formula	symmetry	system	method	remark	result
α-Al₂O₃	-	Zr_Al-F_O, most favourable atomic arrangement for each defect charge	HSE06	the spin is unsure; not checked against measurements	lowest principal value of the elastic dipole (positive if it expands the crystal) (charge 0) 14.8 eV; middle principal value of the elastic dipole (positive if it expands the crystal) (charge 0) 23.4 eV; highest principal value of the elastic dipole (positive if it expands the crystal) (charge 0) 41.8 eV
HfZrO₄	No. 7	Va_O-Y_Hf, atomically ordered alloy, global-minimum geometry for each charge state q	r2SCAN	not checked against measurements	lowest principal value of the elastic dipole (positive if it expands the crystal) (charge -1, Fermi level at the valence band top) 4.0 eV; middle principal value of the elastic dipole (positive if it expands the crystal) (charge -1, Fermi level at the valence band top) 7.2 eV; highest principal value of the elastic dipole (positive if it expands the crystal) (charge -1, Fermi level at the valence band top) 10.4 eV